First-principles data

* reaction Co(tmeda)Cl* → CoCl* + tmeda* on Co/Si-terminated CoSi(100) precovered with 15.4 Si per nm², 1.56 nm² cell, tmeda: tetramethylethylenediamine: rev-vdW-DF2 (remark: this method puts whole depositions too far uphill; the surface itself rearranges; an adsorbed state may be short-lived; the layer rearranges into a higher form than its reference, and a lower one may exist; the layer is metastable) Δ$_r$E for separately adsorbed species 0.26 eV
* adsorbed CHCCHC on Ru(0001): rev-vdW-DF2 (remark: this method missed its lab check) formation energy w.r.t. CH$_4$(g) + H$_2$(g) 3.69 eV
* cubic indium phosphide (InP) (No. 216), glide on (111) with slip vector 1/2[1$\bar{1}$0], shuffle set, 2% biaxial tensile strain in the slip plane: PBEsol on r2SCAN geometries (remark: not checked against measurements) unstable stacking energy, atoms relaxed only perpendicular to the fault plane 948 mJ/m²
* a-Al$_2$O$_3$ (7.2 OH/nm²), (dimethylamino)dimethyl(3,3,3-trifluoropropyl)silane adsorbed, supercell area 1.11 nm², p$_{gas}$ = 10 Pa: transition-state theory on ωB97M-V//r2SCAN+rVV10 (remark: not checked against measurements; one patch of a glass that a learned potential made; the slab has a lower form) log₁₀ of the equilibrium fractional surface coverage of the undissociated molecule at 250 °C, reactions excluded -3.0
* H-loss channel forming FeH⁻ in DEA to gaseous FeH$_2$: PBE0-D3(BJ)//ωB97X-D3(BJ) (remark: not checked against measurements) thermochemical threshold at 0 K 1.94 eV
* V_O near the Al$_2$O$_3$/GaN(0001) interface, 1.1 Å into amorphous Al$_2$O$_3$ from interface 2 (N face, (000$\bar{1}$), of GaN), site bonded to 3 Al: HSE06 (remark: one site in one model; one charge is only metastable; the glass itself may hold the carrier; the defect moves or rebonds away from this site; not converged with the cell's size; this method missed its lab check) vertical trap level above E$_V$ of GaN, charge state -2 → -1 3.45 eV, structural relaxation energy after vertical charging, q = -2 to q = -1 0.66 eV, ΔQ (-1/-2) 2.5 amu^½ Å
* cubic scandium trialuminide (Al$_3$Sc) (No. 221), unsupported 0.71-nm-thick nanosheet with (111) faces, made, slab of 3 atomic layers, ordered F adlayer (3.5 atoms/nm²) on the top surface, 300 K, transport along [10$\bar{1}$]: PBEsol on rescaled r2SCAN geometries (remark: not checked against measurements) conductance per unit width in the ballistic limit (Fermi energy shifted by -0.2 eV) 3.59 G₀/nm, conductance per unit width in the ballistic limit (Fermi energy shifted by -0.1 eV) 2.49 G₀/nm, conductance per unit width in the ballistic limit (Fermi energy shifted by +0.1 eV) 3.70 G₀/nm, conductance per unit width in the ballistic limit (Fermi energy shifted by +0.2 eV) 3.59 G₀/nm
* *CHCC → *CCC + *H over Mo(111): rev-vdW-DF2 (remark: this method missed its lab check) forward barrier E$_a$,fwd, referenced to the adsorbed reactant 1.24 eV
* Cu (Fm-3m), B step (close-packed, with a triangular microfacet) on the (111) surface, unreconstructed, one layer high, from the vicinal (775) surface with terraces 13.8 Å wide, for the Cu atom with 7 neighbours within 3.03 Å: PBEsol z − z$_{bulk}$ (z along the outward normal of the vicinal surface) -0.12 Å, mean bond strain with respect to the bulk crystal -1.8 %, centroid of the occupied d-projected DOS with respect to E$_F$ -2.43 eV
* a-GaZnO (Ga:Zn = 1:5), Zn atom (bonded to 4 O; 3.53 Å from the defect) at interstitial H (charge -1; as a hydroxyl; nearest metals Zn at 2.3 Å, Zn at 2.4 Å, Ga at 2.5 Å, Zn at 2.5 Å and Zn at 2.6 Å): HSE06 on r2SCAN geometries (remark: such values missed their lab check; a learned potential made the glass; it may ionize in a larger cell; metals trap two of the electrons, and in HSE06 such forms are almost never as stable as charge +1; includes a lasting rearrangement of the glass) ⁶⁷Zn quadrupolar coupling constant C_Q -16.6 MHz
* Mg on Sn's site in free-standing monolayer 1T-SnSe2: rev-vdW-DF2 (remark: one charge is never the lowest in HSE06 (negative U); such values missed their lab check) charge-state transition level (0/-1) referenced to the VBM 0.95 eV, charge-state transition level (0/-1) under the CBM -0.24 eV, defect level ε(0/-1) with respect to the vacuum level -5.22 eV, charge-state transition level (-1/-2) referenced to the VBM 1.01 eV, charge-state transition level (-1/-2) under the CBM -0.30 eV, defect level ε(-1/-2) with respect to the vacuum level -5.16 eV
* vacuum-separated Hf$_{0.5}$Zr$_{0.5}$O$_2$ ($\bar{1}$01) slab containing 8 cation layers and constructed from the monoclinic structure (space group P21/c), alternating Hf and Zr planes, 1 O per surface per 35 Å² cell replaced by 2 Cl each: r2SCAN+rVV10 (remark: not checked against measurements) average bond length d$_{avg}$ in cation layer 1 from the surface (mean of both sides of the slab) 2.186 Å, average bond length d$_{avg}$ in cation layer 2 from the surface (mean of both sides of the slab) 2.134 Å, average bond length d$_{avg}$ in cation layer 3 from the surface (mean of both sides of the slab) 2.135 Å, average bond length d$_{avg}$ in cation layer 4 from the surface (mean of both sides of the slab) 2.134 Å